Calculated properties

HISS run on ScInN2 (space group Pmma), (100) surface, 11.3 Å film finished: theoretical band gap Eg = 1.08 eV
HSEsol+SOC run on Bi3InSb2Te9 (space group Cm, #8), isolated sheet, 1-layer finished: theoretical band gap Eg = 0.53 eV
HSE12 run on La2Au4Ag3 (space group Fmmm), (001) surface, 14.5 Å film finished: theoretical band gap Eg = 0.00 eV
r2SCAN run on Fe4Pd4Ni(001) surface (space group I4/mmm, #139), film thickness 7.2 Å finished: theoretical band gap Eg = 0.00 eV
PBEsol run on PtAgCu2(100) surface (space group I4/mmm, #139), film thickness 6.0 Å finished: theoretical band gap Eg = 0.00 eV
HISS run on CaCo4As2 (space group P4_2/mnm, #136) finished: theoretical band gap Eg = 0.00 eV
PBEsol run on cesium hexabromotungstate(IV) (space group Fm-3m, #225) finished: theoretical band gap Eg = 0.00 eV
PBEsol run on LiAgLu2Te4 (space group P2/m) finished: theoretical band gap Eg = 0.45 eV
HISS run on VW (space group Fd-3m, #227) finished: theoretical band gap Eg = 0.00 eV
HSE06 run on PtGeS (space group Pca2_1, #29) finished: theoretical band gap Eg = 1.45 eV
HSE06+D3 run on As2Te2S (space group C2/m) finished: theoretical band gap Eg = 0.37 eV
MGGAC run on La2Ir (space group P-3m1), (10-10) surface, 10.9 Å film finished: theoretical band gap Eg = 0.00 eV
sX-LDA run on Rb2PdF6 (space group Fm-3m, #225) finished: theoretical band gap Eg = 5.26 eV
HSEsol run on Pb5SSe2Te2(010) surface (space group C2/m, #12), film thickness 8.8 Å finished: theoretical band gap Eg = 1.55 eV
PBEsol run on hafnium diantimonide (space group P4/nmm, #129) finished: theoretical band gap Eg = 0.00 eV
SCAN run on Ga5N3As2 (space group C2) finished: theoretical band gap Eg = 0.87 eV